polar orthorhombic (Pca21) HfO2 with Ce on 6.25% of the cation sites, with the dopants filling adjacent cation planes in turn, normal to the polar phase's c axis (stress-free, Hf30Ce2O64 cell, single domain, axis 1 the long one and 3 along the polarization as counted from fluorite) was studied in r²SCAN (remark: not checked against measurements), where its elastic constant C44 equals 94 GPa, its elastic constant C55 equals 87 GPa and its elastic constant C66 equals 128 GPa.
Within r2SCAN+rVV10, Sn-alloyed polar Pca2₁ ZrO2 with Sn on 18.8% of cation sites (stress-free, one quasi-random Zr26Sn6O64 cell, uniform polarization reversal with oxygen crossing the cation planes, through Pbcm) (remark: this method missed its lab check; real films switch at far lower fields) is found to have an intrinsic coercive field from the path's steepest slope (forward) of 12.9 MV/cm and an intrinsic coercive field from the path's steepest slope (backward) of 13.0 MV/cm.
Within DFT-LDA, a 4-monolayer-thick MoS2 film stacked as AbA BaB AbA BaB (sites lettered from the bottom, anions in capitals) (remark: not checked against measurements) is found to have a valence band maximum relative to the vacuum above of -5.478 eV and a conduction band minimum relative to the vacuum above of -4.620 eV.
Within r²SCAN, C at a substitutional site paired with C at an interstitial site (C(Si)–C(i)) in Si-I (charge 0, D2d symmetry, atom: one of the defect's two C, with 1 C and 2 Si as neighbours) (remark: the ground state's spin is unsure) is found to have an on-site force constant (stiffest axis, with all other atoms held) of 33.4 eV/Å², an on-site force constant (middle axis, with all other atoms held) of 20.3 eV/Å² and an on-site force constant (softest axis, with all other atoms held) of 5.41 eV/Å².
Within r²SCAN, an O vacancy holding one H in amorphous In-Zn oxide (In:Zn = 1:5) (charge -1, with H bonded to Zn at 1.79 Å, Zn at 1.82 Å, Zn at 2.00 Å, and 2.69 Å from the nearest O) (remark: a learned potential made the glass; this method's wavenumbers just missed their lab check) is found to have a highest harmonic wavenumber of H of 1151 cm-1 and a Bader charge of H of -0.49 e.
the reaction Rh(C2H4)2(Cp)* + O* → Rh(cyclo[CCHCHCHCH])(C2H4)2* + OH* on Rh(111) precovered with 10.2 O per nm² (1.57 nm² cell) was studied in rev-vdW-DF2 (remark: this method missed its lab check on clean surfaces' barriers; it binds differently on the clean surface; the clean surface's cell may differ in width), where its energy of the transition state less that on the clean surface, both relative to the gas equals 1.14 eV.
Within B2GP-PLYP-D3(BJ)//ωB97X-D3(BJ), gaseous Ta(NEtMe)3 (name: tris(ethylmethylamido)tantalum) (remark: not checked against measurements) is found to have a vertical ionization energy of 4.92 eV and an adiabatic ionization energy of 4.69 eV.
an isolated Ta adatom on NH-terminated TiN(111) (1 ML NH on the sites of the next N layer) was studied in RPBE (remark: the same calculation in r2SCAN+rVV10 missed its lab check on barriers; the adatom is metastable, as it's lower once it enters or rearranges the surface; it may sink or react before it hops; it has partly or wholly broken a bond of the surface; an idealized termination), where its hopping diffusion barrier in the second easiest direction equals 1.756 eV.
H_i in a supercell of m-ZrO2(010) between TiN(001) electrode slabs with an added 5.5 O per nm² (7.6 Å from the electrode's outer plane at interface 1, in the monoclinic ZrO2, 9.2×10¹³ per cm²) was studied in LAK (remark: one site in one model; only one void was searched; not checked against measurements), where its formation energy at the electrode's Fermi level (against H2 molecules) equals 0.93 eV.
an N dangling bond (backed by two Si) near the interface of Si3N4 on the polar faces of GaN (3.3 Å into the amorphous Si3N4 from interface 2, the N face, (000-1), of GaN against Si3N4, total charge 0, reaction: N• + H2 → N-H + H) was studied in RPBE + transition-state theory with a kT/h prefactor (remark: one path at one site in one model; the released atom ends up bonded, not free; more than one step, with one saddle converged; not checked against measurements), where its log10 of the zero-point-corrected forward rate per second (at 125 °C) equals 10.6 and its log10 of the zero-point-corrected forward rate per second (at 400 °C) equals 11.8.
Within HISS + transition-state theory with r2SCAN prefactors, oxygen vacancy in amorphous indium–zinc oxide (In:Zn atomic ratio 1:3) (153-atom sample no. 7) (remark: a learned potential made the glass; not checked against measurements; corrected for the glass's own relaxation) is found to have an activation energy of the defect's diffusivity (charge +2, 100 to 400 °C) of 1.46 eV and a log10 of the diffusivity's Arrhenius prefactor in cm²/s (charge +2, 100 to 400 °C) of -1.1.
a 3-layer stack of H-MoTe2 in AbA BcB CaC stacking (sites lettered from the bottom, anions in capitals, doped by two symmetric gates, carriers at 300 K, atoms held fixed, steps are vacuum above minus below, each extrapolated to the plane midway between the outermost atoms) was studied in r2SCAN+rVV10 (remark: this method missed its lab check), where its electrostatic potential step with 3×10¹³ electrons per cm² equals -24.8 mV.